vdW-DF-cx predicts that NbTaZrN (space group P4/nmm) has a density of states within about 0.4 eV of the Fermi level of 0.673 states/eV per atom.